First-principles data

HfSiO4 (I41/amd), P on Si's site next to Ti on Hf's site, in its lowest form at each charge by DD-r2SCAN (remark: not checked against measurements) → lowest principal value of the elastic dipole (positive if it expands the crystal) (charge +1, Fermi level at the valence band top) -14.0 eV, middle principal value of the elastic dipole (positive if it expands the crystal) (charge +1, Fermi level at the valence band top) -13.2 eV, highest principal value of the elastic dipole (positive if it expands the crystal) (charge +1, Fermi level at the valence band top) -13.1 eV
ZB GaAs, Zr atom occupying a Ga lattice site, charge 0, spin 1/2, about D2 symmetry, nucleus: Zr with 4 As at 2.61 Å, part of the defect and with the most spin by r2SCAN on HSE06 geometries (remark: hardly checked against measurements for such a metal; another electronic state than HSE06's; much of the isotropic part may be the PAW potential's error; the isotropic part is numerically unsure by about 3 MHz; the orbital term is left out, and may be large; the isotropic part lacks core polarization; in a test radical the isotropic part was over 25% off the all-electron value) → isotropic ⁹¹Zr hyperfine coupling a 10.5 MHz
Co(CO)4 adsorbed on Al/Co-terminated CoAl(110) precovered with 17.6 Co per nm², 0.91 nm² cell by rev-vdW-DF2 (remark: an adsorbed state may be short-lived; it may split as it lands) → net Bader charge on the adsorbate -1.53 e, work function change on adsorption 0.55 eV, highest harmonic wavenumber of the adsorbate 2038 cm-1
amorphous ternary oxide containing gallium and zinc in a mole ratio of 2 to 1, O atom (bonded to 2 Ga and 2 Zn; 3.76 Å from the defect) at an O vacancy (charge +2; the missing O was bonded to 3 Ga; nearest metals Ga at 1.7 Å, Ga at 1.9 Å, Ga at 2.5 Å, Ga at 3.3 Å and Zn at 3.3 Å) by DFT-r2SCAN (remark: not checked against measurements; a learned potential made the glass; includes a lasting rearrangement of the glass; without the cell's charged background, about 0.2 eV higher per unit of positive charge; with the core hole its sign may differ) → initial-state O 1s binding-energy shift (relative to its element's mean in the defect-free film) 0.33 eV, initial-state O 1s binding-energy shift (relative to the same atom without the defect) 0.05 eV
amorphous ternary oxide containing gallium and zinc in a mole ratio of 1 to 5, O atom (bonded to 4 Zn; 3.09 Å from the defect) at an O vacancy holding one H (charge +1; as H on metal; the missing O was bonded to 4 Zn; nearest metals Zn at 1.8 Å, Zn at 1.9 Å, Zn at 2.6 Å, Zn at 2.7 Å and Zn at 3.1 Å) by DFT-r2SCAN (remark: not checked against measurements; a learned potential made the glass; without the cell's charged background, about 0.2 eV higher per unit of positive charge; with the core hole its sign may differ) → initial-state O 1s binding-energy shift (relative to its element's mean in the defect-free film) 0.36 eV, initial-state O 1s binding-energy shift (relative to the same atom without the defect) -0.18 eV
zinc-blende ZnS(110), with one H2S for each top Zn, a third of them split into SH and H, band of the S-H stretch of hydrogen-bonded SH2 bonded to Zn (the lower in wavenumber of 2 such; one mode per cell) at the reacting site before the step S-H* + HfCl4 → S-HfCl3* + HCl, 1.2 nm² cell by DFT-PBEsol → harmonic wavenumber 1862 cm-1
HfZrO4 (Pc), Al on Hf's site next to C on O's site, polar orthorhombic phase, Hf and Zr in alternate (001) planes, charge 0, spin 1/2, on the O site with 2 Hf and 1 Zr at a mean 2.11 Å, about C1 symmetry, nucleus: Zr with 7 O at 2.09 to 2.26 Å, 3.15 Å from the atom with the most spin by DFT-HSE06 (remark: the isotropic part lacks core polarization) → axial ⁹¹Zr hyperfine coupling b (A∥ = a + 2b) -1.52 MHz
cubic ZrC (Fm-3m, #225), K diffusion via vacancies, replacing zirconium, with a zirconium-site vacancy as its partner by DFT-r2SCAN (remark: this method missed its lab check; a lower path may be missing) → activation energy of diffusion at a fixed vacancy concentration 0.25 eV
clean Al(111) single-crystal surface, ordered monolayer of the carboxylic acid C9H18O2 (R-COOH → RCOO* + ½ H2, R = octyl), molecular coverage 4.84 nm⁻², 1 per periodic cell by rev-vdW-DF2 (remark: this kind of calculation missed its lab check; such changes were mostly too negative; a thicker slab binds a little more weakly) → change in work function on coating -1.91 eV
beta-Ga2O3 (C2/m, #12), Se atom occupying an O lattice site, charge +1, spin 1/2, on the O site with 3 Ga at a mean 1.91 Å, about C1 symmetry, nucleus: O with 3 Ga at 1.88 to 2.03 Å, 2.56 Å from the atom with the most spin by PBEsol on HSE06 geometries (remark: this charge is never the stable one) → isotropic ¹⁷O hyperfine coupling a -60.8 MHz, axial ¹⁷O hyperfine coupling b (A∥ = a + 2b) -33.5 MHz, quadrupole coupling eQVzz/h of ¹⁷O 3.63 MHz, net spin on the atom (in its Voronoi cell) 0.216 electrons
polar orthorhombic HfO2 (Pca21, #29), W atom occupying a Hf lattice site, overall spin moment 1 μB when the defect charge is +1, 2 μB when it is 0 by DFT-HSE06 (remark: such energies were too low in their lab check) → vertical emission energy if radiative (electron capture at charge +1) 1.70 eV, vertical photoionization energy (electron release from charge 0) 3.60 eV, vertical emission energy if radiative (hole capture at charge 0) 2.49 eV, vertical photoionization energy (hole release from charge +1) 4.39 eV
Ge dangling bond with mixed back-bonding (two Si, one Ge) near SiO2-covered relaxed Si0.5Ge0.5(001), 0.9 Å into the Si0.5Ge0.5 from interface 1, total charge -1, reaction: Ge-H + H in a bond of the channel → bare Ge + H2 by r2SCAN + harmonic transition-state theory (remark: one path at one site in one model; the bonds that change differ from those named; only H's modes are counted; no tunnelling; the same calculation in HSE06 missed its lab check) → kinetic isotope effect on the forward rate, hydrogen over deuterium (at 125 °C) 1.6, kinetic isotope effect on the forward rate, hydrogen over deuterium (at 400 °C) 1.4, kinetic isotope effect on the reverse rate, hydrogen over deuterium (at 125 °C) 2.1, kinetic isotope effect on the reverse rate, hydrogen over deuterium (at 400 °C) 1.9